Computed values

BaPtAuBi2, (100) film, about 10 Å thick (on the ordered crystal's own axes) by HSE12 => mean density of states in a window of roughly ±0.2 eV centred on EF 0.325 states/eV per atom
Cu5 Ge1 in Cmmm, orthorhombic, (100) surface, 5.5 Å film by HISS (remark: doubtful) => mean density of states in a window of roughly ±0.2 eV centred on EF 0.361 states/eV per atom
Ag2 Al1 Ba1 Se4 in I222, orthorhombic, (001) surface, 12.0 Å film by r2SCAN+SOC => mean density of states in a window of roughly ±0.2 eV centred on EF 0.336 states/eV per atom
Cu3 Ni1 Si2 Sr2 in P3m1, trigonal by HSE03 => mean density of states in a window of roughly ±0.2 eV centred on EF 0.331 states/eV per atom